Simulation summary

We ran r²SCAN+rVV10 on the reaction SiH2Cl* → SiHCl* + H* (decomposition of an adsorbed fragment; the group's H moves to a surface Si atom that is two bonds from its site, and its Si atom bonds to a surface Ge atom that is two bonds from its site) at the two atoms of one dimer (Si-SiH2Cl and Si-Cl) on otherwise clean Si0.5Ge0.5(001)-(2×1) coherently strained to Si (−2.0% strain) (2.36 nm² cell) (remark: a state with two lone dangling bonds may have a lower, spin-polarized form; one random arrangement of the alloy) and found that its bond distance of the new H-Si bond in the product state is 1.49 Å and its bond distance of the new Si-Ge bond in the product state is 2.45 Å.
We ran r²SCAN+rVV10 on the reaction H2(g) + F* → H* + HF(g) (exchange with a surface group; the two bonds swap partners) at a surface Si atom on F-covered Si(001)-2×1 (2.36 nm² cell) and found that its bond distance of the new H-Si bond in the product state is 1.49 Å.